First-principles data

tetragonal (P42/nmc) Hf0.5Zr0.5O2, clamped to the polar phase's (101) plane at -2% biaxial strain, in its own lowest orientation, one quasi-random Hf16Zr16O64 cell | r²SCAN+rVV10 | average AIM (Bader) charge of Hf 2.73 e | average AIM (Bader) charge of Zr 2.69 e | average AIM (Bader) charge of O -1.36 e
polar orthorhombic (Pca21) HfO2, (001) film at -3% biaxial strain | r²SCAN+rVV10 | average AIM (Bader) charge of Hf 2.72 e | average AIM (Bader) charge of O -1.36 e